Calculated properties

diffusion of the Cu vacancy along the metastable form of the Σ5 (310)[001] symmetric tilt grain boundary in θ-CuAl2 was studied in RPBE (remark: not checked against measurements; metastable, as the host can rebuild around the defect), where its energy of the defect at the boundary minus that of the same defect in bulk CuAl2 equals -0.36 eV.